Computed values

[PBEsol] Ag3La2Li in R-3m: D(E) averaged from about 0.4 eV below to about 0.4 eV above EF = 1.012 states/eV per atom
[r2SCAN+D3(BJ)-ATM] HfS8Sn3 in Cm, point defect Sb_Sn (site 3 of 3), 1/6 substitution (remark: doubtful: the moment doesn't fit the electron count, so bands are partly filled on this k-mesh): total spin moment per cell = 0.556 Bohr magnetons, largest atomic spin magnetic moment = 0.086 Bohr magnetons
[PBEsol] zinc-blende CdSe in F-43m, point defect Cu_Cd, 1/16 substitution: computed gap between the highest occupied and lowest unoccupied levels = 0.000 eV
[PBEsol0] I4S3Sb4Se in Pm (remark: doubtful: it includes the strain energy of another functional's geometry): mixing energy relative to SbSI and SbSeI in the P21/m structure = 1.104 meV atom⁻¹
[PBEsol] MoSi6W2 in C222, vanadium substitutional on tungsten, 1/8 substitution: lattice constant a = 4.584 Å, length of lattice vector b = 7.947 Å, cell parameter along the c axis = 6.552 Å, mean dopant-site bond length (CN = 10) = 2.576 Å, ΔV_atom/V_atom = -0.529 %
[PBEsol] BiSbSeTe2, point defect V_Te⁰ (next to 1 Bi and 2 Sb) in a sheet, 20-atom host supercell: computed widest gap in the density of states around EF = 0.403 eV, computed gap between the highest occupied and lowest unoccupied levels = 0.403 eV
[PBEsol] Na2NbO6Ta in C2, point defect Nb_i⁰, 30-atom host supercell: total spin moment per cell = 1 Bohr magnetons, largest atomic spin magnetic moment = 0.540 Bohr magnetons
[LDA] Mo2S6W in Cm: computed Eg = 0.76 eV